Computed values

Al2Cl5F, sheet
functional: r2SCAN
remark: doubtful: the cell and its end members may not have kept one structure
mixing energy relative to isostructural AlCl3 and AlF3 sheets: 21.12 meV per atom